Simulation summary

RPBE-D3//r2SCAN+rVV10 run on adsorbed SiH4 on a fluorinated monoclinic HfO2 (-111) surface carrying 18.3 F atoms per nm², coverage 0.76 × 10¹⁴ cm⁻², molecular state (remark: not checked against measurements; the surface is metastable, as it has a lower form) finished: E_ads (negative for stable adsorption) = -0.15 eV
DFT (r2SCAN) run on amorphous Ga2O3 (a-Ga2O3), O atom (bonded to 3 Ga; 3.77 Å from the defect) at interstitial H (charge -1; as H on metal; nearest metals Ga at 1.6 Å, Ga at 2.3 Å, Ga at 2.6 Å, Ga at 2.7 Å and Ga at 3.1 Å) (remark: not checked against measurements; a learned potential made the glass; usually not the lowest form at this charge; includes a lasting rearrangement of the glass; without the cell's charged background, about 0.2 eV higher per unit of positive charge; with the core hole its sign may differ) finished: ΔE_B(O 1s, initial state) with respect to the pristine-film O average = 0.28 eV, initial-state ΔBE(O 1s) vs. the same atom without the defect = 0.15 eV
DFT (r2SCAN) run on charge-compensated La/Sc co-doped polar orthorhombic HfO2 (Pca2_1) with La on 3.12% and Sc on 3.12% of cation sites and vacancies on 1.56% of O sites, zero stress, single Hf30LaScO63 SQS, lowest-energy unconstrained switching path found, 32 f.u. reversed (remark: not checked against measurements) finished: activation barrier for ferroelectric switching = 54.5 meV per formula unit
r2SCAN+rVV10 on rescaled rev-vdW-DF2 geometries run on outward diffusion of O at the Ta(110) surface, 1.6 O atoms/nm², from its most stable site up to 2.15 Å deep to that on the surface finished: overall energy barrier without zero-point correction = 0.23 eV